First-principles data

HfNiPb in F4̄3m
functional: DFT-PBEsol
bulk elastic modulus: 130 GPa

ZnGa₂Se₃S in Cm
functional: DFT-PBEsol
bulk elastic modulus: 46 GPa

B1 RbCl
functional: DFT-PBEsol
bulk elastic modulus: 17 GPa
measured: bulk modulus = 15.6 GPa (NaCl structure, 298 K, adiabatic)

K₃Cu₃P₂ in R3̄m
functional: PET-OMAD-S (machine-learned potential)
bulk elastic modulus: 28 GPa

Cs₂CoCl₆ in Fm3̄m
functional: DFT-PBEsol
bulk elastic modulus: 12 GPa

SrSc₂ZrO₆ in P3̄m1
functional: DFT (r2SCAN)
bulk elastic modulus: 152 GPa

In₄AlAs₅ in I4̄m2
functional: DFT (r2SCAN)
bulk elastic modulus: 61 GPa

InAu₂AsSe₄ in P1
functional: PET-OMat-S+D3(BJ) (machine-learned potential)
bulk elastic modulus: 28 GPa

Ga₂AlN₂As in Imm2
functional: SevenNet-0 (machine-learned potential)
bulk elastic modulus: 84 GPa

K₃Ag₃Sb₂ in R3̄m
functional: PET-MAD-S 1.6 (machine-learned potential)
bulk elastic modulus: 20 GPa

Ba₂Cd₂Au₄ZnAg in C222
functional: hybrid DFT (HSE06)
bulk elastic modulus: 52 GPa

K₄Ca₂Cd₂Bi₃Sb in Fmm2
functional: PET-MAD-S 1.6 (machine-learned potential)
bulk elastic modulus: 20 GPa

Pb₅S₄Te in R3̄m
functional: PET-OMat-S (machine-learned potential)
bulk elastic modulus: 47 GPa

CsKCdO₂ in C2/m
functional: DFT-PBEsol
bulk elastic modulus: 35 GPa

NiZn2Al6 in P-62m
functional: DFT-PBEsol
bulk elastic modulus: 88 GPa

Zn₂Cd₂SSe₂Te in Cm
functional: SevenNet-0 (machine-learned potential)
bulk elastic modulus: 47 GPa

RuGe₂ in I4/mcm
functional: DFT-PBEsol
bulk elastic modulus: 172 GPa

Hf₂Pt₂GaSb in I4̄2d
functional: DFT-PBEsol
bulk elastic modulus: 154 GPa

NaLiCuPS₄ in I4̄
functional: DFT (LDA)
bulk elastic modulus: 48 GPa

Sn₂CuIn in P4/mmm
functional: PET-OMat-S (machine-learned potential)
bulk elastic modulus: 51 GPa

La₂ZnIn₃ in Cm
functional: SevenNet-0 (machine-learned potential)
bulk elastic modulus: 43 GPa

WV2Ru5 in Fmm2
functional: PET-OMAD-S (machine-learned potential)
bulk elastic modulus: 278 GPa

Cu₄Zn₃Al in I4/mmm
functional: hybrid DFT (HSE06)
bulk elastic modulus: 114 GPa

ScPd₂Zn₃ in P6/mmm
functional: DFT-PBEsol
bulk elastic modulus: 128 GPa